DFT results

With PBEsol ΔSCF on r2SCAN+rVV10 geometries, we obtain for a C atom (in a molecule with no bond to the surface; bonded to 2 H, C and P) of intact adsorbed BuPO3H2 on non-crystalline SiO2 carrying 4.1 OH per nm² of surface (0.69 nm⁻² coverage) (remark: not checked against measurements; one small patch, and a learned potential made the glass; the surface is metastable, as it has a lower form) a core-level C 1s binding-energy shift (relative to C bonded to 2 H, C and P in gaseous BuPO3H2) of -0.46 eV.